DFT results

Task: estimate the r2SCAN+rVV10 result for I4₁/amd YSi₂ (001) grown on P4₂/mnm FeF₂ (001) (remark: this method failed a lab check: work of separation).
Answer: work of separation 0.94 J/m²

Task: estimate the r2SCAN+rVV10 result for Pm-3m NbO (100) grown on C2/m Ga₂O₃ (100) (remark: this method failed a lab check: work of separation).
Answer: work of separation 2.59 J/m²

Task: estimate the r2SCAN+rVV10 result for the Pt (111)/ZnWO₄ (010) interface (remark: this method failed a lab check: a work of adhesion's change between two substrates).
Answer: work of separation 0.82 J/m², work of adhesion (lesser of the work of separation and twice the metal surface energy) 0.82 J/m² and wetting angle 128 degrees

Task: estimate the r2SCAN+rVV10 result for R-3m PdCoO2(0001) on P213 RuSi(100) (remark: this method failed a lab check: work of separation).
Answer: work of separation 4.69 J/m²

Task: estimate the r2SCAN+rVV10 result for F-43m CdTe (110) grown on P-4m2 AlInAs₂ (112) [zincblende (110)].
Answer: work of separation 0.46 J/m², minimum interfacial distance 2.62 Å and dipole potential step across the interface -0.08 eV

Q: What does r2SCAN+rVV10 give for R-3m CuInO2(11-20) on P42/mnm Bi2MgO6(110)?
A: The work of separation is 2.11 J/m², the minimum interfacial distance is 1.83 Å and the dipole potential step across the interface is -2.67 eV.

Q: What does r2SCAN+rVV10 give for the Re (0001)/Zr-terminated SrZrO₃ (101) interface (remark: this method failed a lab check: a work of adhesion's change between two substrates)?
A: The work of separation is 1.52 J/m², the work of adhesion (lesser of the work of separation and twice the metal surface energy) is 1.52 J/m² and the wetting angle is 122 degrees.

Q: What does r2SCAN+rVV10 give for P6₃mc InN (0001)A grown on P-6m2 InSe (0001)?
A: The work of separation is 0.55 J/m² and the minimum interfacial distance is 1.81 Å.

Task: estimate the r2SCAN+rVV10 result for I-4 ZnGa₂S₄ (100) grown on P4₂/nmc HfO₂ (001).
Answer: work of separation 0.43 J/m², minimum interfacial distance 2.81 Å and dipole potential step across the interface -1.42 eV

Task: estimate the r2SCAN+rVV10 result for P-3m1 BaMg₂P₂ (0001) grown on P-3m1 La₂O₃ (0001).
Answer: work of separation 1.07 J/m², minimum interfacial distance 2.00 Å and dipole potential step across the interface 0.56 eV

Q: What does r2SCAN+rVV10 give for Fm-3m LuS (100) grown on P-4m2 AlInAs₂ (001) [zincblende (100)] (remark: this method failed a lab check: work of separation)?
A: The work of separation is 1.20 J/m².

Q: What does r2SCAN+rVV10 give for I4/mmm Pt₂Si (112) grown on P4₂/mnm SnO₂ (100) (remark: this method failed a lab check: work of separation)?
A: The work of separation is 1.43 J/m².